Calculated properties

The Zn_Al–Zn_Al pair in wurtzite aluminum nitride (P6₃mc) (charge -1, spin 1/2, about Cs symmetry, nucleus: N with 3 Al at 1.85 to 1.87 Å and 1 Zn at 2.04 Å, 3.12 Å from the atom with the most spin) was studied in r2SCAN on HSE06 geometries, where its C_Q(¹⁴N) equals 1.48 MHz and its Voronoi atomic spin population ρ equals 0.133 electrons.
Within transition-state theory on PBEsol with r2SCAN+rVV10's prefactor, an isolated silver adatom on the (111) surface of gold subjected to 3% tensile biaxial strain (remark: not checked against measurements) is found to have a k_hop per path along the easiest direction (T = 25 °C) of 2.6e+10 s⁻¹ and a k_hop per path along the easiest direction (T = 100 °C) of 6.2e+10 s⁻¹.
An O atom (of a hydroxyl; neighbours Ga at 1.94 Å (which has 5 O), In at 2.31 Å (6 O); H at 0.968 Å; 0.97 Å from the defect) at interstitial H (charge +1; as a hydroxyl; nearest metals Ga at 2.4 Å, Ga at 2.6 Å, In at 2.8 Å, In at 3.1 Å and Zn at 3.3 Å) in a-InGaZnO₄ at a low density of 5.24 g/cm³ (spectral broadening 1 eV, measured ZnO peak used as the energy calibration standard) was studied in r2SCAN with a full core hole (remark: such values missed their lab check; a learned potential made the glass; includes a lasting rearrangement of the glass), where its onset energy of the oxygen K-edge NEXAFS spectrum at the 0.25 Mb level equals 533.41 eV, its normalized first moment of the O K-edge XAS spectrum over 528–548 eV equals 539.25 eV, its photon energy of the 1st of 4 absorption maxima at the oxygen K edge equals 535.1 eV, its photon energy of O K-edge absorption peak 2 of 4 equals 537.6 eV, its position of the 3rd of 4 oxygen K-edge X-ray absorption peaks equals 540.4 eV and its E_peak (O K-edge XAS, peak 4 of 4) equals 545.5 eV.
Within HSE, the Mg_Si–Ti_Si pair in 4H-silicon carbide (4H polytype, charge 0, spin 1, on the quasi-cubic site of Si and the quasi-cubic site of Si, about C1 symmetry, nucleus: Mg with 4 C at 2.04 to 2.14 Å, part of the defect, 2.14 Å from the atom with the most spin) (remark: the ground state is unsure; the isotropic part lacks core polarization) is found to have a ²⁵Mg principal hyperfine coupling constant of smallest magnitude of 6.71 MHz, a ²⁵Mg A-tensor eigenvalue ranked second by absolute value of 6.94 MHz and a largest-magnitude ²⁵Mg A-tensor eigenvalue of 12.4 MHz.
Within DD-RSH-CAM, an Asᵢ center in MgZn₇Se₈ (F4̄3m) (alloy with ordered site occupancies) (remark: a lower state may be missing; a further charge may be stable; this method missed its lab check) is found to have a minimum stable charge q_min of -1 e.
An In atom (bonded to 5 O at 2.09 to 2.19 Å) in amorphous In-Ga oxide (In:Ga = 1:2) (defect-free, quenched sample 8) was studied in LAK on r2SCAN geometries (remark: such values missed their lab check, which had only other elements; a learned potential made the glass), where its ¹¹⁵In nuclear quadrupole coupling constant (C_Q) equals 66 MHz.
Within B3LYP-D4/C-PCM with 12 explicit outer waters, aqueous [Rh(SO4)(H2O)5]⁺ (octahedral, singlet, ligand bound by 1 sulfuryl O; ligand, in any protonation state: sulfate) is found to have a mean interatomic distance from Rh to the ligand's sulfuryl O of 2.026 Å, an average Rh–OH₂ bond length of 2.054 Å, a number of solute–H···OH₂ hydrogen bonds to the outer waters of 8 and a total number of HBs accepted from the outer solvating waters of 3.
The reaction Si-O + HCl → Si-Cl + H-O of one molecule with one Si-O bond in amorphous-phase Hf₂Si₂O₅N₂ (lowest value found among bonds of this type) was studied in r2SCAN on r2SCAN+rVV10 geometries (remark: barely checked against measurements; a learned potential made the glass; probably about 0.2 eV too low, to judge by coupled cluster on molecules; the search is unsure in glasses with a metal; the molecule may have easier ways to react; the attacked bond doesn't fully break; a higher saddle may lie on the way), where its transition-state energy relative to the gas-phase molecule and pristine glass equals 0.89 eV.
The Ca_Ga–Hᵢ pair in wurtzite gallium nitride (charge +1, spin 1/2, about C1 symmetry, nucleus: N with 4 Ga at 1.92 to 1.96 Å, 2.92 Å from the atom with the most spin) was studied in HSE, where its ¹⁴N Fermi contact hyperfine constant equals 3.51 MHz, its ¹⁴N anisotropic hyperfine constant b (A∥ = a + 2b) equals 3.73 MHz, its C_Q(¹⁴N) equals 0.36 MHz, its nuclear quadrupole coupling asymmetry η equals 0.35, its Voronoi atomic spin population ρ equals 0.066 electrons and its s-projected spin magnetization within the atom's PAW sphere equals 0.002 electrons.
Within r²SCAN, the B_Si–Ti_Si pair in beta-silicon nitride (P6₃/m) (in the q = -1 charge state) (remark: such values missed their lab check) is found to have a Si 2p binding energy shift relative to defect-free bulk in the initial-state approximation (single atom 3.1 Å from the defect centre) of -0.59 eV, a Si 2p binding energy shift relative to defect-free bulk in the initial-state approximation (single atom 3.2 Å from the defect centre) of -0.58 eV, a Si 2p ΔBE (initial state, defective minus perfect crystal, 2-atom average at 3.4 Å from the defect center) of -0.62 eV, a N 1s binding energy shift relative to defect-free bulk in the initial-state approximation (single atom 3.6 Å from the defect centre) of -0.70 eV and a Si 2p ΔBE (initial state, defective minus perfect crystal, 2-atom average at 4.2 Å from the defect center) of -0.61 eV.
Within r2SCAN+rVV10, an N atom (bonded to 2 C and Si, and to Zn of the surface) of intact adsorbed SiMe2(NMe2)2 on fluorinated wurtzite ZnO(10-10), with 11.9 F per nm² (coverage 0.75 per nm²) (remark: the surface is metastable, as it has a lower form; a bond of the surface opens) is found to have a N–C bond length of 1.48 Å, a N–Si bond length of 1.79 Å, a length of the N-Zn bond to the substrate of 2.10 Å and a height h above the top non-H atom of the adsorbate-free slab of 1.7 Å.
Within r2SCAN+rVV10, the reaction HCl(g) → HCl(surface, split or whole) on NH₂-functionalized reconstructed α-cristobalite SiO₂(101) after adsorbing 2.5 HCl per square nanometre (1.63 nm² slab cell) (remark: not checked against measurements; the surface is metastable, as it has a lower form) is found to have a mean energy of reaction for building up this coverage from zero of -1.01 eV and a mean ΔE_rxn from 1.2 nm⁻² up to this coverage of -1.09 eV.
SiH(NMe2)3 adsorbed on bare monoclinic HfO2(001) (coverage 0.95 per nm², reacted: split into SiC4H13N2 (on Hf and O) and C2H6N (on Hf), 1 Si-N bond opened) was studied in rev-vdW-DF2//r2SCAN+rVV10 (remark: not checked against measurements; the surface is metastable, as it has a lower form; other products may be lower), where its reactive adsorption energy relative to the gas-phase molecule (negative = exothermic) equals -2.87 eV.
A Ptᵢ center in α-alumina (R3̄c) (charge -1, spin 1/2, about C1 symmetry, nucleus: Al with 4 O at 1.77 to 2.00 Å, 2.29 Å from the atom with the most spin) was studied in HSE (remark: this charge is never the stable one; the isotropic part lacks core polarization), where its ²⁷Al isotropic hyperfine coupling constant equals 125 MHz and its ²⁷Al dipolar hyperfine coupling b (A_∥ = a_iso + 2b) equals 5.90 MHz.
A surface O atom (bonded to 3 La, and to C of the adsorbate; 0.4 Å above the adsorbate-free surface's top heavy atom) beside intact adsorbed acetylacetone (enol) on bare hexagonal La2O3(0001) (coverage 0.83 per nm²) was studied in r2SCAN+rVV10 (remark: at best metastable, as a reacted form is lower), where its shortest O–La bond length equals 2.51 Å, its maximum O–La bond length equals 2.60 Å and its O(surface)-C(adsorbate) bond distance equals 1.43 Å.
gaseous Al(SiH3)Cl2 (name: dichloro(silyl)aluminium) was studied in binary-encounter-Bethe (BEB) theory on G0W0 levels//ωB97X-D3(BJ) (remark: this method missed its lab check), where its maximum of the total ionization cross section σ_ion(E) for electron collisions equals 14.2 Å².
the addition reaction WOCl₄ + HBr → W(OH)BrCl₄ in the gas phase was studied in transition-state theory with Eckart tunneling on CCSD(T)//ωB97X-D3(BJ) (remark: not checked against measurements; may be far slower at low pressure; its basis overbinds saddles with such heavy atoms, so the barrier is probably too low), where its log₁₀[k_∞(100 °C)/(cm³ molec⁻¹ s⁻¹)] equals -26.0, its log₁₀[k_∞(200 °C)/(cm³ molec⁻¹ s⁻¹)] equals -23.4, its log₁₀[k_∞(300 °C)/(cm³ molec⁻¹ s⁻¹)] equals -21.6 and its log₁₀[k_∞(400 °C)/(cm³ molec⁻¹ s⁻¹)] equals -20.4.
N on P's site next to a vacancy of P in zinc-blende GaP (F-43m) (charge -1, atom: P with 4 Ga at 2.34 to 2.44 Å, 3.8 Å from the defect) was studied in PBEsol ΔSCF on r2SCAN geometries (remark: such values missed their lab check, which had only other elements; one k-point can split like atoms by about 0.3 eV), where its P 2p XPS chemical shift relative to the defect-free host equals -0.46 eV.
Within r²SCAN, a threefold-coordinated Ge atom with one dangling bond and three O neighbours, near the interface between GeO₂ and Ge(110) (2.0 Å into the amorphous GeO2 from interface 2, total charge 0, reaction: Ge• + H2 → Ge-H + H) (remark: one path at one site in one model; an end point may not be fully relaxed; not checked against measurements) is found to have a formation energy of the initial state from the neutral dangling bond and gas-phase H₂ of -0.04 eV, an energy of the transition state with respect to the neutral dangling bond plus free H₂ of 1.19 eV and a ΔE(∞), reactants and products each at infinite separation of 1.26 eV.
Within r2SCAN-D4//ωB97X-D3(BJ), the gas-phase dissociation S(OEt)2 → S(OEt) + OEt (remark: not checked against measurements; a structure keeps a stray imaginary mode) is found to have a dissociation energy at 0 K of 2.47 eV.
An O atom (bonded to 4 In; 2.72 Å from the defect) at interstitial H (charge -1; as a hydroxyl; nearest metals Zn at 2.2 Å, In at 2.4 Å, In at 2.6 Å, Zn at 2.7 Å and Zn at 2.8 Å) in amorphous indium gallium zinc oxide with an atomic ratio of In:Ga:Zn = 2:1:3 was studied in HSE06 on r2SCAN geometries (remark: such values missed their lab check; a learned potential made the glass; it may ionize in a larger cell; metals trap two of the electrons, and in HSE06 such forms are almost never as stable as charge +1), where its ¹⁷O C_Q equals -1.16 MHz.
Within HISS, Cl on O's site in amorphous In-Ga-Zn oxide (In:Ga:Zn = 2:1:1) (at an O site originally bonded to Ga at 1.86 Å, Ga at 1.88 Å, Zn at 2.10 Å, In at 2.14 Å) (remark: a learned potential made the glass; not checked against measurements; one site in one model) is found to have a Fermi level, counted upwards from the conduction band minimum, at which the ion takes two electrons and parts into a neutral O vacancy and a distant ion (charge +1) of -0.17 eV.
An Au_Zr center in monoclinic zirconia (P2₁/c) (in the q = +1 charge state) was studied in r²SCAN, where its Bader charge of one O atom 2.0 Å from the defect center (lower value of the 2 types at that distance) equals -1.14 e, its mean Bader charge on the 3 O atoms in the higher-valued of 2 groups at 2.0 Å from the defect centre equals -1.05 e, its avg. Bader charge (2 O sites, 2.1 Å from defect center) equals -1.15 e, its net Bader charge of one oxygen atom located 2.9 Å from the centre of the defect equals -1.29 e, its net Bader charge of one zirconium atom located 3.2 Å from the centre of the defect equals 2.66 e and its avg. Bader charge (2 Zr sites, 3.4 Å from defect center) equals 2.67 e.
an O vacancy with added NH near the interface of amorphous La2O3 on amorphous SiO2 (0.5 Å into the amorphous La2O3 from interface 1) was studied in HSE (remark: one site in one model), where its net spin moment, q = +1 equals 1 Bohr magnetons and its max. Hirshfeld spin per atom (O, q = +1) equals 0.47 Bohr magnetons.
A C_As center in cubic aluminum arsenide (charge -1, Td symmetry, local vibrational mode: the 3rd highest of 4, mostly of atoms other than the defect's C, degenerate, in a phonon gap) was studied in r²SCAN, where its proportion of the vibrational mode's kinetic energy carried by an Al neighbour 2.03 Å away from the C of the defect (greatest share of 4 such neighbours) equals 0.28, its fractional contribution to the mode's kinetic energy from the 2nd largest contributor of 4 aluminum atoms 2.03 Å from the defect's carbon equals 0.27, its mode kinetic energy fraction on Al at 2.03 Å from the defect C atom (3rd highest value among 4 such neighbors) equals 0.12, its weight in the mode's kinetic energy distribution (KED) of a single Al at 2.03 Å from the defect C, 4th highest of 4 such atoms equals 0.06, its fraction of the mode's kinetic energy on a nearby As atom (larger contribution of 2 such atoms) equals 0.06 and its fractional contribution of a nearby arsenic atom to the kinetic energy of the mode (lesser of 2 such contributions) equals 0.05.
Interstitial N next to a vacancy of Al in Al3Ti (I4/mmm) (vacancy on the 2b Al site, D022 structure) was studied in r²SCAN, where its point-defect relaxation volume from a 256-site supercell calculation equals 1.1 Å^3, its shortest defect–Al distance equals 1.96 Å, its offset of the N atom from the centre of the vacant lattice site equals 1.96 Å and its Bader charge of the N defect atom equals -2.28 e.
Within HSE, the Ca_Ga–Ge_Ga pair in beta-gallium oxide (C2/m) (energetically preferred configuration in each charge state) (remark: not checked against measurements) is found to have a relaxation volume ΔV_rel of the +1 charge state, Fermi energy at the valence band edge of 12.3 Å^3 and a relaxation volume (charge state +1, electron reservoir at the CBM) of 19.7 Å^3.
A Ti_Ga center in zinc-blende gallium arsenide (defect charge -1, spin moment 2 μ_B, concentration 1·10²⁰ cm⁻³, neglecting scattering by free electrons and holes) was studied in r2SCAN + T-matrix and Boltzmann transport (remark: this method missed its lab check on dopants that give free carriers; the defect's scattering is probably a little low; leaves out scattering by the defect's spin or reorientation), where its κ_L reduction at room temperature equals 31 % and its thermal resistivity increment ΔW (300 K) equals 11 m K/kW.
Within ωB97X-D3(BJ), the gas-phase transition state for Mo(CO)₅ + SiH(OSiH₃)₃ → MoH(Si(OSiH₃)₃)(CO)₅ (singlet path; second reactant: a molecular model of a hydride; surface modeled: silica) is found to have an interatomic distance R(H-Si) of the cleaving bond of 1.59 Å, a Mayer bond order (MBO) of the H–Si bond being broken of 0.54, an interatomic distance R(Mo-H) of the incipient bond of 1.79 Å, a forming-bond Mo-H Mayer BO of 0.38, an interatomic distance R(Mo-Si) of the incipient bond of 2.74 Å and a forming-bond Mo-Si Mayer BO of 0.41.
diffusion of F toward the bulk at the Ni/Si-terminated NiSi(111) surface (axes b < a < c, 1.3 F atoms/nm², from its most stable site on the surface to that up to 2.15 Å deep) was studied in rev-vdW-DF2 (remark: not checked against measurements; a whole plane shifted sideways, so it may depend on the slab's size; the saddle leads to a state with a displaced host atom), where its effective barrier for the overall process, ZPE not included equals 3.66 eV and its zero-point energy (ZPE) contribution to the activation barrier equals -0.03 eV.
Within r²SCAN, an In atom (bonded to 4 O and 1 H; to 5 O without the defect; 1.97 Å from the defect) at an O vacancy holding one H (charge +1; as H on metal; the missing O was bonded to 3 In and 1 Ga; nearest metals In at 2.1 Å, In at 2.1 Å, Ga at 2.4 Å, In at 2.6 Å and In at 3.6 Å) in a-InGaO (In:Ga = 3:1) (remark: not checked against measurements; a learned potential made the glass; without the cell's charged background, about 0.2 eV higher per unit of positive charge; with the core hole its sign may differ) is found to have an In 1s binding energy shift without final-state effects, relative to the In average in the defect-free film of 0.10 eV and a defect-induced initial-state shift in the In 1s binding energy of the same atom of 0.37 eV.
Within ωB97X-D3(BJ), gaseous LaH(NEtMe)2⁻ (doublet, anion of: bis(ethylmethylamido)hydridolanthanum) is found to have a distance between the central La atom and a coordinating H atom of 2.236 Å, a distance between the central La atom and a coordinating N atom of 2.323 Å, a min ∠H-La-N of 106 °, a largest H–La–N bond angle of 110 ° and a N–La–N angle of 106 °.